Calculated properties

Crystal; Symmetry; Case; Theory; Remark; Result
corundum-type V2O3; -; -0.5% equibiaxial strain in (11-20); MACE-MPA-0 (machine-learned potential); -; "strain-induced change in total energy 0.390 meV/atom; average in-plane normal stress (+ tensile, − compressive) -1.162 GPa"
ZrTa2Fe3; #123; -1.2% equibiaxial strain in (001); EAM (force field); -; "strain-induced change in total energy 1.227 meV/atom; average in-plane normal stress (+ tensile, − compressive) -1.086 GPa"
W2Au10Zn3Pd; #38; under biaxial strain of -1.5% in the (001) plane, other dimensions fixed; r²SCAN; doubtful; strain-induced change in total energy 8.377 meV/atom
Ti3TaC3; #63; under biaxial strain of +1.6% in the (010) plane, other dimensions fixed; GFN1-xTB (tight binding); -; "strain-induced change in total energy 9.232 meV/atom; average in-plane normal stress (+ tensile, − compressive) 8.385 GPa"
α-TeO2; P41212; +2% uniaxial strain along [001]; SevenNet-0 (machine-learned potential); -; "strain-induced change in total energy 0.887 meV/atom; axial stress under uniaxial loading (tensile positive) 0.832 GPa"
SiCl3; R-3; -1.6% biaxial strain in the (0001) plane; rev-vdW-DF2; -; "strain-induced change in total energy 1.613 meV/atom; average in-plane normal stress (+ tensile, − compressive) -0.422 GPa"
ordered Pb2CdTe2.5Se0.5; #12; under biaxial strain of -3% in the (001) plane, other dimensions fixed; SevenNet-l3i5 (machine-learned potential); -; "strain-induced change in total energy 17.14 meV/atom; average in-plane normal stress (+ tensile, − compressive) -3.058 GPa"
PoSe3; Im-3m; +1.5% biaxial strain in the (001) plane; MS0; doubtful; strain-induced change in total energy 3.866 meV/atom